[a switching path (energies and Berry phases in r2SCAN)] Mg3WO6 [R3]: intrinsic coercive field = 57.7 MV/cm
[r2SCAN+rVV10] Be2HfZrTe2 [Amm2]: K0 = 52 GPa
[DFT-r2SCAN] KBaAlMoO6 [F-43m], (110) facet: surface formation energy = 0.8 J/m2
[HSE06+D3] MgSnS2 [Pnma], V_S^{0} center, S-rich: ΔEf = 3.4 eV